Calculated properties

GaAs(110), with one OH on each top Ga and one H on each top As, reaction O-H* + InMe3 → O-InMe2* + CH4 (first ligand exchange), 1.35 nm² cell | r2SCAN+rVV10 | H-C distance at the transition state (a bond that the reaction forms) 1.54 Å | In-O distance at the transition state (a bond that the reaction forms) 2.26 Å | O-H distance at the transition state (a bond that the reaction breaks) 1.12 Å | In-C distance at the transition state (a bond that the reaction breaks) 2.52 Å | lower bound on the transition state's imaginary frequency 692 cm-1
mixed OH- and H-terminated Ge(100)-(2×1), one of each on every dimer, OH all on one side of the dimer row, reaction O-H* + InMe3 → O-InMe2* + CH4 (first ligand exchange), in-plane supercell area 1.28 nm² | r2SCAN+rVV10 | H-C distance at the transition state (a bond that the reaction forms) 1.54 Å | In-O distance at the transition state (a bond that the reaction forms) 2.29 Å | O-H distance at the transition state (a bond that the reaction breaks) 1.12 Å | In-C distance at the transition state (a bond that the reaction breaks) 2.47 Å | lower bound on the transition state's imaginary frequency 674 cm-1
clean Pt(111), reaction Me* + H* → CH4 (ligand's removal by adsorbed hydrogen; following CH4 → Me* + H*), in-plane supercell area 1.07 nm² | r2SCAN+rVV10 (remark: its electronic state is in doubt) | H-C distance at the transition state (a bond that the reaction forms) 1.47 Å | H-Pt distance at the transition state (a bond that the reaction breaks, shortest of 3) 2.16 Å | H-Pt distance at the transition state (a bond that the reaction breaks, longest of 3) 4.19 Å | C-Pt distance at the transition state (a bond that the reaction breaks) 2.20 Å | lower bound on the transition state's imaginary frequency 915 cm-1
(0001) surface of InN, hydrogen-terminated away from the reaction site, reaction NH3(g) + C2H5* → NH2* + C2H6(g) (exchange with a surface group; the molecule's H atom bonds to the surface group's C atom, and the rest of the molecule stays on the surface) at a surface In atom, fractional H surface coverage 0.75, In-H at a neighbouring site, slab supercell with 1.30 nm² surface area per side | r2SCAN+rVV10 | H-C distance at the transition state (a bond that the reaction forms) 1.36 Å | N-H distance at the transition state (a bond that the reaction breaks) 1.44 Å | In-C distance at the transition state (a bond that the reaction breaks) 2.43 Å | lower bound on the transition state's imaginary frequency 1273 cm-1